First-principles data

Hf grain-boundary diffusion in fcc Rh along the Σ5 (210)[001] symmetric tilt boundary | DFT-PBEsol (remark: the same calculation in r2SCAN missed its lab check) | energy of the segregated solute minus that at its most stable site in bulk Rh -0.60 eV
N diffusion along the coincidence interface of Rh(111) with N-terminated TiN(111), matched at 16:13 surface cells, rotated by 13.9°, TiN strained by -0.4% and -0.4% | RPBE (remark: the same calculation in r2SCAN missed its lab check; an idealized interface) | energy of the segregated solute minus that at its most stable site in bulk Rh -0.53 eV